First-principles data

1. amorphous form of InGaZnO4, O atom (of a hydroxyl; neighbours Ga at 1.92 Å (which has 5 O), Zn at 1.98 Å (5 O); H at 0.983 Å; 0.98 Å from the defect) at interstitial H (charge -1; as a hydroxyl; nearest metals Ga at 2.4 Å, Ga at 2.4 Å, Zn at 2.6 Å, Zn at 3.1 Å and Zn at 3.1 Å): r2SCAN ΔSCF (remark: a learned potential made the glass; metals trap two of the electrons, and in HSE06 such forms are almost never as stable as charge +1; includes a lasting rearrangement of the glass; without the cell's charged background, about 0.2 eV higher per unit of positive charge) ΔBE(O 1s) relative to the O mean in the defect-free film 0.32 eV